First-principles data

Task: estimate the DFT (PBE) result for gallium-site zinc (ZnGa) in As2GaIn [P3m1, No. 156] ((0001)-oriented, in-plane biaxial strain of -1.5%, 1 of 9 sites doped) (remark: doubtful).
Answer: substitutional energy 0.50 eV

Q: What does DFT (PBE) give for Sn substituting for Si in ZnSiSb2 [R3m] (1 in 13) (remark: doubtful: it includes the strain energy of another functional's geometry)?
A: The substitutional energy is -0.55 eV.

Task: estimate the LAK result for oxygen-site nitrogen (NO) in O2Ru [P4_2/mnm, No. 136] (sublattice concentration 1/16) (remark: doubtful: it includes the strain energy of another functional's geometry).
Answer: substitutional energy 2.83 eV

Task: estimate the DFT (PBE) result for P substituting for Sn (next to 4 Sn) in SiSn [P3m1] (1 in 12).
Answer: substitutional energy -0.16 eV